DFT results

Within rev-vdW-DF2, monolayer GaSe-type InS on a polar monolayer of α-In2Se3-type Ga2Se3 (1×1 on 1×1 cells, the polar layer strained to fit, the polar layer's dipole towards GaSe-type InS, which lies on its fourfold side) (remark: not checked against measurements; sensitive to the choice of valence shells) is found to have an interlayer binding energy of 16.03 meV Å⁻² and an interlayer spacing d (between the facing atomic planes) of 2.990 Å.
Within ωB97M-V/C-PCM//B3LYP-D4, the aqueous cleavage of the Si-O bond of Si(CH3)F2-OSiH3 (a cluster model of a low-k organosilicate) by HF (3 further explicit waters, etchant at 1 mol/L, associative path) (remark: this method missed its lab check; the change with temperature is unreliable) is found to have a log₁₀(k_TST/s⁻¹) per bond (80 °C, [etchant] = 1 M) of 2.2.
Within HSE06 on r²SCAN geometries, substitutional Fe on the Si site at the Si-core 90° Shockley partial in the basal plane of SiC (P6_3mc) (4H polytype, Burgers vector 1/3⟨1-100⟩, line along ⟨11-20⟩, glide plane (0001), core structure: glide set, with the double-period reconstruction, one defect per 12.3 Å of line) (remark: not checked against measurements) is found to have a charge transition level ε(+2/+1) in the bulk, relative to the VBM of 0.07 eV, a charge transition level ε(+1/0) in the bulk, relative to the VBM of 0.41 eV, a charge transition level ε(0/-1) in the bulk, relative to the VBM of 0.88 eV and a charge transition level ε(-1/-2) in the bulk, relative to the VBM of 2.86 eV.
an O vacancy in the interfacial region between Al2O3 and the As-terminated In0.5Ga0.5As(001) substrate (depth 1.8 Å into a-Al2O3 above interface 1, the upper In0.5Ga0.5As(001) face with As termination) was studied in r2SCAN meta-GGA (remark: one site in one model; shallow levels aren't counted), where its charge state with the lowest formation energy at every Fermi level in the In0.5Ga0.5As gap equals 0.00 e.
Within r²SCAN+rVV10, the band of the antisymmetric Ti-O stretch of O bonded to C and Ti (mixed with the O-C stretch of CH3 bonded to O; one mode per cell) at the reacting site after the step Hf-O-H* + Ti(OMe)4 → Hf-O-Ti(OMe)3* + MeOH (earlier: HfCl4 binds at O-H and loses Cl as HCl, then H2O replaces the grafted group's Cl with OH, releasing HCl (three times)) on Q³ α-cristobalite SiO2(101) surface (4.9 SiOH nm⁻²) (1.6 nm² surface cell) (remark: not checked against measurements; the product may have lower forms) is found to have an out-of-plane IR intensity per cell of 42 km/mol.
a single Ti_ad on clean Al2O3(0001) (α phase) was studied in transition-state theory on r²SCAN+rVV10 (remark: this method missed its lab check on barriers), where its adatom hop rate per path along the easy diffusion direction at 25 °C equals 0.00011 s⁻¹, its adatom hop rate per path along the easy diffusion direction at 100 °C equals 0.26 s⁻¹, its adatom hop rate per path along the easy diffusion direction at 250 °C equals 1800 s⁻¹ and its adatom hop rate per path along the easy diffusion direction at 400 °C equals 250000 s⁻¹.
Within r²SCAN on r²SCAN+rVV10 geometries, an F atom (bonded to B) of intact adsorbed BF3 on bare monoclinic HfO2(-111) (coverage 0.76 per nm²) is found to have a Bader effective charge of fluorine in the ground state of -0.84 e, a Bader charge on F in the core-hole state, including the charge of the hole of 0.01 e and a ΔN_Bader of the adsorbate (core-hole state minus ground state, overestimates charge transfer) of 0.15.
The removal of one surface atom as AlF3(g) on AlN(0001), with three F for every four top Al atoms, after replacing 4.0 N per nm² by 3 F each (1.00 nm² supercell) was studied in rev-vdW-DF2//r²SCAN+rVV10 (remark: not checked against measurements; a rebuilt layer, which a real surface needn't reach; an upper bound; the polar slab has an unscreened field), where its energy required for removal at the least strongly held site found, any ligands being taken from the surface equals 2.65 eV.
Within LAK ΔSCF on r²SCAN geometries, the O atom (of those within 4 Å) whose 1s level changes most at an O vacancy holding one H (charge -1; with two electrons trapped on metals) in amorphous In-Ga-Zn oxide (In:Ga:Zn = 1:3:6) (remark: not checked against measurements; a learned potential made the glass; without the cell's charged background, about 0.2 eV higher per unit of positive charge; some sites may ionize in a larger cell; some sites aren't minima in HSE06; some sites include a lasting rearrangement of the glass; most sites are probably less stable than at charge +1) is found to have a mean shift in O 1s core-electron binding energy (ΔCEBE) across 31 sites, measured from the oxygen average in the defect-free film of -0.47 eV, a ΔBE(O 1s) relative to the O mean in the defect-free film (min of 31 sites) of -1.34 eV, a shift in O 1s core-electron binding energy (ΔCEBE) from the O average of the film without defects, maximum of 31 sites of 0.18 eV, a relative O 1s binding energy (O mean in the defect-free film set to zero), mean across the 4 sites with 2 Ga + 1 Zn coordination of 0.03 eV, a relative O 1s binding energy (O mean in the defect-free film set to zero), mean across the 6 sites with 1 Ga + 2 Zn coordination of -0.48 eV and a relative O 1s binding energy (O mean in the defect-free film set to zero), mean across the 3 sites with 1 Ga + 3 Zn coordination of -0.27 eV.
Ru_In in c-In2O3 (charge +1, spin 1, on the In site with 6 O at a mean 2.18 Å, about Ci symmetry, nucleus: Ru with 6 O at 1.97 to 2.05 Å, part of the defect and with the most spin) was studied in r²SCAN on HSE06 geometries, where its spin density integrated over the atom's Voronoi cell equals 1.553 electrons.
Within r2SCAN meta-GGA, Cd on Ti's site in TiN (Fm-3m) (remark: not checked against measurements) is found to have a solution energy of Cd relative to bulk Cd and bulk Ti of 6.07 eV.
Within r²SCAN+rVV10, the etch step (*Si)(*SiH)2SiF + H2O2(g) → (*SiH)2SiF(OH) + *Si(OH) (H2O2 breaking the Si-Si back bond) on Si(110) with a single hydrogen atom chemisorbed on each first-layer silicon atom (cell area 1.25 nm²) is found to have a product-state Si-O distance, shorter of the two newly formed bonds of 1.67 Å and a r(Si-O), longer new bond, product of 1.68 Å.